r²SCAN molecular dynamics predicts that the recoil ejection of Zn from the surface of bare zinc-blende ZnS(110) (kick along the outward normal to the Zn atom, which has 3 Zn-S bonds to the surface and lies 0.56 Å below the highest atom, 1.22 nm² cell at 0 K, one trajectory after a recoil of 7.413 eV) has an elevation of Zn relative to its starting height at an elapsed time of 12.76 fs of 0.59 angstrom, an elevation of Zn relative to its starting height at an elapsed time of 23.02 fs of 1.04 angstrom, an elevation of Zn relative to its starting height at an elapsed time of 36.45 fs of 1.57 angstrom, an elevation of Zn relative to its starting height at an elapsed time of 49.23 fs of 2.01 angstrom, an elevation of Zn relative to its starting height at an elapsed time of 67.81 fs of 2.53 angstrom and an elevation of Zn relative to its starting height at an elapsed time of 91.54 fs of 3.03 angstrom.